Computed values

CuAu-ordered GaAlAs2, Ir substituting for Al (IrAl), an ordered alloy / G0W0@r2SCAN + r2SCAN relaxation energies (remark: spin-orbit coupling matters here, and is left out; less sure for a partly filled d or f shell; a lower state may be missing; a doubtful quasiparticle; not converged with the cell's size; not checked against measurements) / trap level Et − Ev (+/0) 0.84 eV
anatase (titania), Al-N pair (AlTi–NO), in its lowest form at each charge / DD-r2SCAN (remark: the pair may not be bound; not checked against measurements) / trap level Et − Ev (+/2-) 2.48 eV / pressure coefficient of ε(+1/-2) − EV -20 meV/GPa / pressure coefficient of the depth of the (+1/-2) charge transition level below the conduction band edge 19 meV/GPa
zinc-blende GaAs in F-43m, interstitial Ru, in its lowest form at each charge / DD-r2SCAN / trap level Et − Ev (2+/+) 0.22 eV / pressure coefficient of ε(+2/+1) − EV 2 meV/GPa / pressure coefficient of the depth of the (+2/+1) charge transition level below the conduction band edge 112 meV/GPa
In on B's site in free-standing monolayer h-BN / dielectric-dependent range-separated hybrid r2SCAN (remark: the electrons may not be bound; such values missed their lab check) / trap level Et − Ev (-/2-) 7.54 eV / ε(-1/-2) − E_vac -0.31 eV
zeta-niobia, interstitial Cu atom (Cu_i) / r2SCAN with HSE06 band edges (remark: a lower state may be missing; less sure for a partly filled d or f shell; the host's gap is unsure) / trap level Et − Ev (3+/2+) 1.51 eV / trap depth Ec − Et (3+/2+) 2.55 eV / trap level Et − Ev (2+/+) 2.43 eV / trap depth Ec − Et (2+/+) 1.63 eV
indium gallium zinc oxide (InGaZnO4) in P2/m, #10, Pt substituting for Ga (PtGa), with its cations ordered, net spin 1 μB at charge 0 and 0 μB at charge -1 / DFT-r2SCAN (remark: this method missed its lab check) / trap level Et − Ev (0/-) 1.61 eV / trap depth Ec − Et (0/-) 0.19 eV
germanium (Ge), substitutional Br (BrGe) / DD-RSH-CAM (remark: an unsure finite-size correction; spin-orbit coupling matters here, and is left out; a charge may not be stable; this method missed its lab check) / trap level Et − Ev (+/0) 0.38 eV / trap depth Ec − Et (+/0) 0.34 eV
elemental silicon (Si), interstitial C atom (C_i), in its lowest form at each charge / DFT-HSE06 / trap level Et − Ev (0/-) 1.00 eV / pressure coefficient of ε(0/-1) − EV -11 meV/GPa / pressure coefficient of the depth of the (0/-1) charge transition level below the conduction band edge -6 meV/GPa [lab value: Si (Fd-3m): defect level above the valence band 1 eV (for C, acceptor (0/-), interstitial)]
monoclinic hafnium dioxide, Na substituting for Hf (NaHf) / DD-RSH-CAM / trap level Et − Ev (+/0) 1.43 eV / trap depth Ec − Et (+/0) 5.35 eV / trap level Et − Ev (0/-) 2.23 eV / trap depth Ec − Et (0/-) 4.56 eV / trap level Et − Ev (-/3-) 2.36 eV / trap depth Ec − Et (-/3-) 4.42 eV
zinc-blende aluminium phosphide in F-43m, #216, Zn substituting for Al (ZnAl) / r2SCAN with HSE06 band edges + a polaron self-interaction correction (remark: may be too deep; this method missed its lab check) / trap level Et − Ev (0/-) 0.50 eV / trap depth Ec − Et (0/-) 1.78 eV
molybdenite (molybdenum(IV) sulfide) in P63/mmc, #194, Li substituting for Mo (LiMo) / DFT-HSE06 (remark: a lower state may be missing) / trap level Et − Ev (-/2-) 0.89 eV / trap depth Ec − Et (-/2-) 0.56 eV
Rh_W defect in a free-standing 2H-WSe2 monolayer / rev-vdW-DF2 (remark: such values missed their lab check) / trap level Et − Ev (2+/+) -0.56 eV / trap depth Ec − Et (2+/+) 2.16 eV / ε(+2/+1) − E_vac -5.87 eV / trap level Et − Ev (+/0) 0.45 eV / trap depth Ec − Et (+/0) 1.15 eV / ε(+1/0) − E_vac -4.87 eV
ScAl7N8 in Cm, Na on Sc's site, an ordered alloy / r2SCAN with HSE06 band edges + a polaron self-interaction correction (remark: the host's gap may be too narrow) / trap level Et − Ev (-/2-) 2.43 eV / trap depth Ec − Et (-/2-) 2.92 eV
diamond (carbon), substitutional N (NC), in its lowest form at each charge / DD-r2SCAN / trap level Et − Ev (+/0) 3.49 eV / pressure coefficient of ε(+1/0) − EV 11 meV/GPa / pressure coefficient of the depth of the (+1/0) charge transition level below the conduction band edge -6 meV/GPa [lab value: C (diamond, Fd-3m): defect level below the conduction band 1.7 eV (for N, donor)]
α-quartz silicon dioxide, Cd substituting for Si (CdSi), net spin 4 μB at charge +2 and 3 μB at charge +1, in a metastable form at charge +1 / HISS (remark: the same atoms are lower as another defect; the spin is unsure; this method missed its lab check) / trap level Et − Ev (2+/+) 0.75 eV / trap depth Ec − Et (2+/+) 8.23 eV
In interstitial embedded within the layer of free-standing monolayer InSe / rev-vdW-DF2 (remark: such values missed their lab check) / trap level Et − Ev (2+/+) -0.95 eV / trap depth Ec − Et (2+/+) 2.41 eV / ε(+2/+1) − E_vac -7.11 eV